Simulation summary

[HSEsol] rhombohedral Ti2Co3Ni in R-3m, no. 166, manganese-for-titanium substitution (Mn_Ti), 1 of 8 replaced (remark: doubtful: the cells may be in different spin or electronic states, so their differences needn't come from the stated change): density of electronic states g(E) within roughly 0.4 eV on either side of the Fermi level = 0.521 states/eV per atom
[HSEsol] MnFe in P-3m1: density of electronic states g(E) within roughly 0.2 eV on either side of the Fermi level = 0.780 states/eV per atom, Fermi-surface average of vF = 4.435 10⁵ m/s
[r2SCAN meta-GGA] orthorhombic MgY3Ir2RhZn2 in Amm2, no. 38, neutral magnesium vacancy (V_Mg), 36-atom supercell: density of electronic states g(E) within roughly 0.4 eV on either side of the Fermi level = 0.430 states/eV per atom
[r2SCAN+rVV10] YScPt4Al2 in P-6m2, Sn substituting for Al, 1 in 8: density of electronic states g(E) within roughly 0.4 eV on either side of the Fermi level = 0.475 states/eV per atom
[r2SCAN meta-GGA] rhombohedral Li2PbGeCl6 in R3, no. 146: B0 = 15 GPa
[HSE06 hybrid DFT] gittinsite (CaZrSi2O7), boron-for-silicon substitution (B_Si), 1 of 6 replaced (remark: doubtful: it includes the strain energy of another functional's geometry): substitution energy = 4.4 eV
[HSE06 hybrid DFT] hexagonal MnFe6Ge in P-6m2, no. 187, aluminum-for-iron substitution (Al_Fe) (site 2 of 2), 1 of 18 replaced (remark: doubtful: the cell isn't fully relaxed): density of electronic states g(E) within roughly 0.4 eV on either side of the Fermi level = 0.337 states/eV per atom, spin polarisation near the Fermi level = -35.06 %, net spin magnetic moment per cell = 62.15 Bohr magnetons, maximum local spin moment = 4.068 Bohr magnetons
[DFT (PBEsol)] half-Heusler TiNiGe: B0 = 161 GPa
[HISS] Sc4Bi2O in I4/mmm, (100) surface, 10.7 Å film: density of electronic states g(E) within roughly 0.2 eV on either side of the Fermi level = 0.531 states/eV per atom
[r2SCAN+D4] rhombohedral LuLaO2 in R-3m, no. 166 (remark: doubtful): Fermi-surface average of vF = 4.764 10⁵ m/s
[LDA+U] trigonal NaFeO6I in P312, no. 149: maximum local spin moment = 2.014 Bohr magnetons
[r2SCAN meta-GGA] Cd4S3Te in P-4m2, neutral S vacancy (site 1 of 2), 32-atom cell, from the pure elements: E_form = 3.1 eV
[HSE12s] tetragonal SrZn2InGa (100) surface in I4mm, no. 107, 8.8-Å-thick slab: calculated energy band gap = 0.0 eV
[HSE06 hybrid DFT] Pd2AgZn in P4/mmm: c33 = 147.4 GPa, c44 = 74.55 GPa, ν_VRH = 0.343
[DFT (PBEsol)] rhombohedral Hf2ZrTiN4 in R-3m, no. 166: wavenumber of the lowest-lying optical phonon at the Brillouin zone centre (negative if imaginary) = 93.96 cm^-1
[WC] Cs2CdGeTe4 in I-42m, (100) surface, 4.5 Å film: electron affinity χ = 3.5 eV